Computed values

compound & system & functional & remark & result \\
\hline
bare Si(001) slab with the (2×1) reconstruction & band of the symmetric Si-Cl stretch of Cl bonded to Si (one mode per cell) at the reacting site after the step SiH2Cl2(g) → SiHCl2* + H* (at the two atoms of one dimer (bare Ge and bare Ge)), 2.4 nm² supercell & DFT (PBEsol) & not checked against measurements; the product may have lower forms; rough, from few k-points & IR intensity per cell summed over both in-plane directions 4.3 km/mol \\
a-SiO2 surface at a coverage of 4.1 OH/nm² & band of the twist of CH2 bonded to two C (one mode per cell) at the reacting site after the step O-H* + Si(nPr)Cl3 → O-Si(nPr)Cl2* + HCl, 1.5 nm² supercell & r2SCAN+rVV10 & not checked against measurements; one small patch, and a learned potential made the glass; the product may have lower forms & I_IR per cell (E ⊥ surface) 0.1 km/mol \\